Calculated properties

crystal & space group & case & method & remark & result \\
\hline
o-HfO$_{2}$ & Pca2$_{1}$ & S on the O site, on the 4a site with 3 Hf + 1 O neighbours at a mean 2.21 Å & DFT-HSE06 & the host's gap may be too narrow & transition level ε(4+/2+) measured from the VBM 1.31 eV; transition level ε(4+/2+) measured down from the CBM 4.77 eV; transition level ε(2+/0) measured from the VBM 1.91 eV; transition level ε(2+/0) measured down from the CBM 4.16 eV \\
alpha-Al$_{2}$O$_{3}$ & - & Al vacancy, net spin 3 μB at charge 0 and 2 μB at charge -1 & HISS & the spin is unsure; this method missed its lab check & transition level ε(0/1-) measured from the VBM 2.06 eV; transition level ε(0/1-) measured down from the CBM 7.39 eV \\
extra indium atom in a borosilicate glass with four B to 15 Si atoms & - & mean over cells' lowest sites & HSE06 on r2SCAN geometries & not checked against measurements; the glass is a bond-switching model & transition level ε(3+/1+) measured from the VBM 0.49 eV; transition level ε(1+/0) measured from the VBM 5.64 eV \\
4H-SiC & P63mc & Pt on Si's site, on the hexagonal site of Si, net spin 2 μB at charge 0 and 3 μB at charge -1 & DFT-HSE06 & the spin is unsure & transition level ε(0/1-) measured from the VBM 1.70 eV; transition level ε(0/1-) measured down from the CBM 1.44 eV \\